DFT results

| crystal | symmetry | theory | remark | energy of mixing ΔE_mix (reference states: SrRu2Ge2 and SrNi2Ge2, both in space group I4/mmm) [meV per atom] |
|---|---|---|---|---|
| SrNiRuGe2 | F222 | SOGGA | doubtful: the cell and its end members may not have kept one structure | -2.678 |